First-principles data

r²SCAN predicts that orthorhombic SrSeO4 (Cmcm) (at 300 kelvin) has a thermal-conductivity-weighted median phonon lifetime of 5.9 ps.
r²SCAN gives monoclinic BaPt(PO4)2 (C2/m) (at 300 kelvin) a median relaxation time τ of the heat carriers in the most thermally resistive direction of 3.9 ps.